First-principles data

Our DFT code (r2SCAN) run on CuGaS2 with 40% CuAlS2, doped with 10^15 cm⁻³ Zn, grown at 740 °C with anion share 1 and copper share 1 finished: supersaturation (μ − μ_sat) = -1.25 eV
HSE06 defect and phase energies in mass action run on GaSe (dopant: Cd, doping density: 10^17.5/cm³, growth: 600 °C at anion share 0) finished: supersaturation (μ − μ_sat) = 0.228 eV
Our DFT code (r2SCAN) run on GaAs with 5% GaP, doped with 10^16 cm⁻³ Zn, grown at 700 °C with anion share 0 and 10^−2 bar of hydrogen, annealed at 500 °C finished: supersaturation (μ − μ_sat) = -1.01 eV
Our DFT code (r2SCAN) run on CuGaSe2 with 50% CuInSe2, doped with 10^15.7 cm⁻³ Zn, grown at 550 °C with anion share 1 and copper share 1 finished: supersaturation (μ − μ_sat) = -0.970 eV
HSE (33% exact exchange) defect and phase energies in mass action run on magnesium-doped GaP with a dopant concentration of 10^16.9 cm⁻³, annealed at 550 °C after growth at 720 °C, an anion share of 0.5 and a hydrogen partial pressure of 10^−1 bar finished: supersaturation (μ − μ_sat) = -0.149 eV
HSE (33% exact exchange) defect and phase energies with PBEsol corrections in mass action run on GaAs, doped with 10^18.65 cm⁻³ Zn, grown at 900 °C with anion share 0.5 finished: supersaturation (μ − μ_sat) = -0.696 eV
VASP (PBEsol) run on lithium-doped CuGaS2 with a dopant concentration of 10^19 cm⁻³, grown at 950 °C with anion and copper shares of 1 and 1 respectively finished: supersaturation (μ − μ_sat) = -0.726 eV
VASP (PBEsol) run on CuGaSe2 with 27% CuGaS2, doped with 10^18 cm⁻³ Na, grown at 575 °C with anion share 0.9 and copper share 0.9 finished: supersaturation (μ − μ_sat) = -0.0946 eV
Our DFT code (r2SCAN) run on 425 °C-annealed GaAs with a GaP content of 10% and beryllium doping of 10^17.9 cm⁻³ (growth conditions: 800 °C, anion share 0.94, 10^−1.5 bar hydrogen) finished: supersaturation (μ − μ_sat) = -0.836 eV
HSE (33% exact exchange) defect and phase energies in mass action run on GaP with 40% AlP, doped with 10^18.3 cm⁻³ Be, grown at 1000 °C with anion share 0.5 and 10^−1 bar of hydrogen, annealed at 550 °C finished: supersaturation (μ − μ_sat) = -0.380 eV
HSE (33% exact exchange) defect and phase energies in mass action run on ZnTe:P,Be ([P] = 10^20.28 cm⁻³, [Be] = 10^20.5 cm⁻³) grown at 1000 °C with anion share 0.4 finished: supersaturation (μ − μ_sat) = 0.437 eV
VASP (PBEsol with hybrid band edges) run on (Mg, Ag)-codoped CuAlO2 (10^20.59 and 10^17.4 cm⁻³, respectively) grown at 1100 °C and a hydrogen partial pressure of 10^−0.5 bar with anion share 0.6 and copper share 1 (remark: hydrogen from H2 or its compound with the anion, whichever gives it the lower chemical potential) finished: supersaturation (μ − μ_sat) = -0.152 eV
VASP (PBEsol) run on cadmium-doped CuGaSe2 with a dopant concentration of 10^17.9 cm⁻³, annealed at 400 °C after growth at 750 °C, an anion share of 1, a copper share of 1 and a hydrogen partial pressure of 10^−2 bar finished: supersaturation (μ − μ_sat) = -0.742 eV
VASP (PBEsol with hybrid band edges) run on CuAlO2, doped with 10^20.7 cm⁻³ Mg, grown at 1100 °C with anion share 0.8 and copper share 1 finished: supersaturation (μ − μ_sat) = -0.0328 eV
Our DFT code (r2SCAN) run on CuAlS2, doped with 10^16 cm⁻³ Zn, grown at 950 °C with anion share 1 and copper share 1 and 10^−2 bar of hydrogen, annealed at 400 °C (remark: hydrogen from H2 or its compound with the anion, whichever gives it the lower chemical potential) finished: supersaturation (μ − μ_sat) = -1.28 eV
HSE (33% exact exchange) defect and phase energies in mass action run on GaP (dopant: Be, doping density: 10^17/cm³, growth: 900 °C at anion share 0) finished: supersaturation (μ − μ_sat) = -0.684 eV
HSE (33% exact exchange) defect and phase energies in mass action run on ZnTe, doped with 10^18.06 cm⁻³ As, grown at 1000 °C with anion share 0.48 and 10^−1 bar of hydrogen, annealed at 500 °C finished: supersaturation (μ − μ_sat) = -0.705 eV
HSE06 defect energies in mass action run on InSe (dopant: Cd, doping density: 10^17.8/cm³, growth: 650 °C at anion share 0.9) finished: supersaturation (μ − μ_sat) = 0.188 eV
HSE06 defect energies in mass-action equilibrium run on CuScO2, doped with 10^19.85 cm⁻³ Mg, grown at 1100 °C with anion share 1 and copper share 1 finished: supersaturation (μ − μ_sat) = -0.166 eV